Computed values

gas-phase dissociative ionization e⁻ + Pt(CO)2(NCMe) → Pt(CO)2⁺ + MeCN + 2 e⁻, NCMe: acetonitrile
functional: B2GP-PLYP-D3(BJ)//ωB97X-D3(BJ)
remark: not checked against measurements
thermodynamic threshold energy at 0 K: 9.62 eV

the reaction Cu(hfac)(cod)* → Cu(cyclo[CH2CH2CHCHCH2CHCHCH])(hfac)* + H* on Al-terminated θ-CuAl2(001) precovered with 1.6 hfac per nm², 1.83 nm² cell, cod: 1,5-cyclooctadiene, hfac: hexafluoroacetylacetonate
functional: harmonic transition-state theory on rev-vdW-DF2
remark: this method missed its lab check on clean surfaces' barriers; the barrier may be far too high, as the path may not begin at the reactant's lowest pose; the surface itself rearranges; the layer rearranges into a higher form than its reference, and a lower one may exist; the barrier may be too low, as DFT didn't follow the whole path; may be too fast, as any rise to the separated fragments isn't counted
common logarithm of the reaction probability per surface collision from the gas phase at 300 °C, layer blocking not included: -0.9

IrSi (space group Pnma), free-standing 1.94 nm thick (100) film, 21-atomic-layer slab, both surfaces Si-terminated, unrelaxed spacing of 1.00 Å to the subsurface Ir layer, T = 300 K, transport along [010]
functional: RPBE on rescaled r2SCAN geometries
remark: not checked against measurements
ballistic conductance per unit width for a Fermi level shift of -0.2 eV: 15.2 G₀/nm
ballistic conductance per unit width for a Fermi level shift of -0.1 eV: 16.5 G₀/nm
ballistic conductance per unit width for a Fermi level shift of +0.1 eV: 15.1 G₀/nm
ballistic conductance per unit width for a Fermi level shift of +0.2 eV: 13.9 G₀/nm

substitutionally Al-doped Σ5 (210)[001] symmetric tilt GB in fcc Cu, 1 Al/(0.14 nm² GB), tension ⊥ GB, T = 0 K, fixed lateral cell, 30-site bicrystal, min. width 3.6 Å, GB–GB distance 12 Å, ε vs. clean bicrystal length, tension > 0
functional: PBEsol
stress along the loading direction at 18% strain: 19.2 GPa
stress along the loading direction at 21% strain: 19.8 GPa
stress along the loading direction at 24% strain: 20.1 GPa
stress along the loading direction at 24.75% strain: 20.1 GPa

m-ZrO2, iron substitutional on zirconium (Fe(Zr)), N↑ − N↓ equivalent to 5 μB at q = +1 and 4 μB at q = 0
functional: HSE06
remark: the spin is unsure; such energies were too low in their lab check
vertical emission energy for radiative electron capture at charge state +1: 3.23 eV

superlattice of alternating (001) layers of perovskite CaTiO3 and CaZrO3, alternating 1 and 1 cation layers, zero stress, space group P21, pseudocubic axes with a ≤ b
functional: PBEsol
remark: not checked against measurements
average polar displacement of Ti along a: 0.101 Å
polar displacement parallel to b averaged over titanium sites: 0.000 Å
polar displacement parallel to c averaged over titanium sites: 0.000 Å

a single Ru adatom on Ag(111) under 3% of biaxial compression
functional: r2SCAN+rVV10
nearest Ag neighbor distance in the transition-state geometry of the most favorable hop: 2.65 Å
transition-state height above the clean surface's topmost atom, for the lowest-barrier hop: 2.05 Å
Bader charge at the saddle point of the lowest-barrier hop: 0.17 e
absolute value of the Hirshfeld-projected spin moment on the adatom, easiest-hop TS: 2.82 μB

hydroxylated monoclinic HfO2(-111) surface (2.3 terminal OH/nm², 2.3 bridging OH/nm²), C atom (in C2H7HfNO; bonded to 3 H and N; one of 2 alike) of the adsorbed product of the step (O)2Hf(NMe2)2* + H2O → (O)2Hf(NMe2)(OH)* + HNMe2 (earlier: Hf(NMe2)4 binds at O-H and loses NMe2 as HNMe2, then the grafted group loses NMe2 as HNMe2 to another O-H), θ = 0.76 nm⁻²
functional: PBEsol ΔSCF on r2SCAN+rVV10 geometries
remark: not checked against measurements; the product may have lower forms
carbon 1s core-electron binding-energy shift relative to C bonded to 3 H and N in gaseous Hf(NMe2)4, averaged over 8 such atoms: -0.43 eV